Relaxed structures from a DFT study of one impact of a neutral 35 eV Ar atom on initially bare Si(100), with buckled dimers (p(2×2)), after adding 10.2 Cl per nm²; incident along the normal, aimed at a point 0.1 Å from the middle of the widest gap between the top atoms, on a line that passes 0.29 Å from Cl 1.1 Å below the top and 0.60 Å from Si 3.0 Å below the top

They can include metastable forms, forms that only their symmetry keeps from distorting, and reference structures, such as a clean host or a free molecule. Many lattices were held, and may come from another functional. Learned potentials proposed many of the starting structures, and made any amorphous part.

A slab after an impact (24 Cl, 32 H and 144 Si atoms), relaxed in r2SCAN with the first 64 atoms held:
200
Lattice="10.8715 10.8715 0 -10.8715 10.8715 0 0 0 29.7" pbc="T T F"
H -1.903 3.509 2
H 3.515 3.532 2.007
H -0.791 4.621 2
H 4.622 4.638 2.007
H -4.622 6.233 2.007
H 0.791 6.251 2
H -3.515 7.339 2.007
H 1.903 7.362 2
H -7.338 8.945 2
H 3.533 8.945 2
H -1.92 8.968 2.007
H 8.951 8.968 2.007
H -6.227 10.056 2
H -0.814 10.074 2.007
H 4.644 10.056 2
H 10.057 10.074 2.007
H -10.057 11.669 2.007
H -4.644 11.687 2
H 0.814 11.669 2.007
H 6.227 11.687 2
H -8.951 12.775 2.007
H -3.533 12.798 2
H 1.92 12.775 2.007
H 7.338 12.798 2
H -1.903 14.381 2
H 3.515 14.404 2.007
H -0.791 15.492 2
H 4.621 15.51 2.007
H -4.622 17.105 2.007
H 0.791 17.123 2
H -3.515 18.211 2.007
H 1.903 18.234 2
Si 0 0 2.928
Si -2.718 2.718 2.928
Si 2.718 2.718 2.928
Si -5.436 5.436 2.928
Si 0 5.436 2.928
Si 5.436 5.436 2.928
Si -8.154 8.154 2.928
Si -2.718 8.154 2.928
Si 2.718 8.154 2.928
Si 8.154 8.154 2.928
Si -5.436 10.872 2.928
Si 0 10.872 2.928
Si 5.436 10.872 2.928
Si -2.718 13.589 2.928
Si 2.718 13.589 2.928
Si 0 16.307 2.928
Si -1.359 1.359 4.287
Si -4.077 4.077 4.287
Si 1.359 4.077 4.287
Si -6.795 6.795 4.287
Si -1.359 6.795 4.287
Si 4.077 6.795 4.287
Si -9.513 9.513 4.287
Si -4.077 9.513 4.287
Si 1.359 9.513 4.287
Si 6.795 9.513 4.287
Si -6.795 12.231 4.287
Si -1.359 12.231 4.287
Si 4.077 12.231 4.287
Si -4.077 14.948 4.287
Si 1.359 14.948 4.287
Si -1.359 17.666 4.287
Si 0.035 2.691 5.638
Si -2.638 5.383 5.563
Si -5.423 8.111 5.639
Si -0.01 8.153 5.625
Si 5.419 8.17 5.647
Si -8.135 10.849 5.641
Si 8.161 10.836 5.628
Si -2.725 10.855 5.648
Si 2.699 10.899 5.636
Si -5.436 13.572 5.642
Si -0.016 13.608 5.647
Si -2.736 16.321 5.629
Si 2.596 16.405 5.649
Si -0.113 19.099 5.588
Si 2.711 5.432 5.654
Si 5.589 13.625 5.75
Si -4.093 6.6 6.866
Si 1.143 17.745 6.929
Si -1.33 4.039 6.983
Si 1.34 6.822 6.989
Si 6.753 6.768 6.989
Si -6.792 9.468 7.006
Si -1.401 9.455 6.995
Si 9.463 9.5 7.023
Si 4.059 9.56 6.989
Si 6.836 12.134 7.009
Si -9.503 12.181 7.006
Si -4.13 12.164 7.008
Si 1.315 12.224 7.004
Si -6.817 14.901 6.998
Si -1.401 14.957 6.989
Si 5.715 15.406 7.512
Si 3.463 15.497 7.617
Si 2.477 19.156 8.237
Si 0.001 5.44 8.335
Si 5.385 5.406 8.344
Si -2.781 8.013 8.291
Si 2.679 8.232 8.321
Si 8.268 13.428 8.301
Si -2.768 13.565 8.29
Si 8.087 8.122 8.353
Si -5.498 10.826 8.442
Si -0.041 10.843 8.355
Si 5.382 10.884 8.413
Si -8.145 13.519 8.38
Si -0.097 16.333 8.398
Si -0.008 21.708 8.36
Si 2.566 13.529 8.521
Si 3.134 17.195 9.198
Si 6.785 14.703 9.513
Si 1.358 4.053 9.645
Si 4.004 6.834 9.618
Cl -5.65 6.886 9.596
Si -1.412 12.238 9.648
Si -1.402 6.764 9.704
Si -4.029 9.462 9.687
Si 6.731 9.461 9.707
Si 9.54 12.146 9.727
Si -4.126 14.867 9.666
Si -9.538 9.577 9.791
Si 1.358 9.579 9.764
Si 1.146 14.865 9.798
Si -1.45 17.692 9.784
Si -6.839 12.183 9.874
Si 4.02 12.21 9.883
Si -2.818 5.272 10.871
Si 0.011 2.709 10.977
Si 2.687 5.453 10.959
Si -0.025 8.179 11.026
Si 8.101 10.795 11.026
Si -2.755 10.883 10.958
Si -2.837 16.237 11.046
Si 5.351 8.109 11.052
Si -0.188 13.555 11.117
Si 5.47 13.572 11.148
Si -0.062 19.106 11.081
Si -5.438 13.575 11.177
Si 2.483 16.222 11.159
Si -8.238 10.888 11.316
Si 2.649 10.876 11.335
Si -5.172 8.237 11.357
Si -4.513 6.144 12.219
Si 6.219 6.244 12.188
Si 4.515 15.506 12.214
Si -1.538 3.894 12.277
Si 4.502 4.609 12.252
Si 1.2 6.688 12.338
Si -1.261 9.709 12.293
Si 9.672 9.78 12.419
Si -6.93 9.21 12.548
Si -4.14 12.056 12.46
Si 6.792 12.094 12.468
Si -1.617 14.833 12.453
Si 1.089 17.605 12.465
Si 1.242 1.582 12.59
Si 3.981 9.241 12.577
Si 1.307 12.508 12.624
Si -0.009 5.083 13.538
Cl -2.409 8.509 13.53
Si 8.662 12.948 13.642
Cl -2.12 19.216 13.627
Si -0.524 11.468 13.702
Si -2.393 13.012 13.711
Si -0.042 15.969 13.707
Si 2.843 7.441 13.802
Si -5.576 10.705 13.814
Si 5.346 10.743 13.785
Si 2.83 18.306 13.831
Si -0.395 0.514 13.933
Si 1.679 3.521 14.079
Si 1.702 14.437 14.137
Cl -3.988 5.952 14.207
Cl -4.283 17.196 14.234
Si 3.52 5.09 14.324
Si 3.576 15.971 14.314
Cl -6.87 12.069 14.657
Cl 4.021 12.076 14.669
Cl -0.641 5.935 15.311
Cl -4.688 9.833 15.439
Cl 6.344 9.904 15.359
Cl 2.24 8.39 15.533
Cl 8.063 13.638 15.505
Cl -0.693 16.659 15.534
Cl 2.257 19.31 15.542
Cl -0.374 10.687 15.598
Cl -2.93 13.474 15.64
Cl 1.22 2.769 15.961
Cl 1.332 13.634 16.01
Si 4.108 5.126 16.639
Si 4.223 15.992 16.608
Cl -5.336 6.593 17.123
Cl 5.393 6.609 17.211
Cl -6.006 14.229 17.311
Cl 4.958 14.221 17.278
Cl 2.505 16.411 17.631
Cl 2.375 5.505 17.651
